Simulation summary

Task: estimate the N12 result for Ni$_{In}$ (6-fold site) in tetragonal In$_3$S$_4$ in I4$_1$/amd (1 out of 12) (remark: doubtful: it includes the strain energy of another functional's geometry).
Answer: substitution energy -0.41 eV

Task: estimate the vdW-DF3-opt2 result for the (100) surface of In5N2P2Sb in I-4m2 (7.8 Å film) (remark: doubtful: it includes the strain energy of another functional's geometry).
Answer: surface energy 0.61 J/m²

Task: estimate the r2SCAN result for monoclinic BaSrAl$_2$Nb$_2$O$_{10}$ in C2.
Answer: hole mass (harmonic mean over directions) 2.201 m_e and energy of mixing from SrAlNbO5 and BaAlNbO5 in the C2/c structure -0.770 meV/atom

Q: What does r²SCAN+D3(BJ)-ATM give for neutral V$_{Ge}$ (3-fold site) in monoclinic Sr$_2$PdGe$_2$ in C2/m (pure-element reservoirs, 30-atom supercell) (remark: doubtful: it includes the strain energy of another functional's geometry)?
A: The formation energy is 1.84 eV.

Q: What does HSE06 give for neutral V$_{Hg}$ in orthorhombic HgZnTe$_2$ in Pna2$_1$ (cell size N$_{atoms}$ = 32)?
A: The calculated widest gap near the Fermi level is 1.115 eV and the calculated gap between filled and empty levels is 0.000 eV.

Task: estimate the HSE06 result for Cu$_{Au}$ in hexagonal PdAuO$_2$ in P6$_3$/mmc (1 out of 8).
Answer: density of states within about 0.4 eV of the Fermi level 0.425 states/eV per atom

Task: estimate the r2SCAN result for O$_{F}$ (5-fold site) in tetragonal CsAgF$_3$ in I4/mcm (8.33% O-doped).
Answer: density of states within about 0.4 eV of the Fermi level 0.445 states/eV per atom

Q: What does r2SCAN give for rhombohedral Ru$_2$Rh$_2$Co$_3$ in R3m?
A: The formation energy is 0.09 eV per atom.

Task: estimate the PBEsol result for a neutral N vacancy (site 3 of 4) in TaNb4CN4 in I4mm (50-atom cell) (remark: doubtful: the average over energy may be far from the value at the Fermi level itself, and can even change the other way).
Answer: density of states within about 0.4 eV of the Fermi level 0.389 states/eV per atom

Task: estimate the HISS result for a (10-10) slab of Y$_3$NiIn$_5$ (approximately 13 Å thick, indexed in the unit cell of the ordered structure) (remark: doubtful).
Answer: work function 3.78 eV

Task: estimate the PET-MAD-S 1.6 (machine-learned potential) result for hexagonal TiPd$_2$In in P6$_3$/mmc.
Answer: elastic constant C44 34.24 GPa, Poisson's ratio (Hill average) 0.358, longitudinal speed of sound in a polycrystal 4.544 km/s, transverse speed of sound in a polycrystal 2.136 km/s and elastic Debye temperature 277.1 K

Q: What does PBEsol give for a neutral Ba interstitial in Ba2CaTaO6 in C2/m (30-atom cell)?
A: The density of states within about 0.4 eV of the Fermi level is 0.511 states/eV per atom.

Q: What does PBEsol give for trigonal Ni$_7$Cu$_2$ in P-31m?
A: The calculated band gap is 0.00 eV.

Task: estimate the HSE06 result for neutral V$_{Hf}$ (14-fold site) in hexagonal Hf$_6$RuGa$_2$ in P-62m (cell size N$_{atoms}$ = 27).
Answer: density of states within about 0.4 eV of the Fermi level 0.705 states/eV per atom

Q: What does PBEsol give for neutral Ne$_{i}$ in hexagonal Hf$_3$N in P6$_3$22 (cell size N$_{atoms}$ = 24) (remark: doubtful: the average over energy may be far from the value at the Fermi level itself, and can even change the other way)?
A: The density of states within about 0.4 eV of the Fermi level is 0.501 states/eV per atom.

Task: estimate the PET-OMAD-S (machine-learned potential) result for the (010) surface of CuPS in Pnma (8.8 Å film).
Answer: surface energy 0.56 J/m²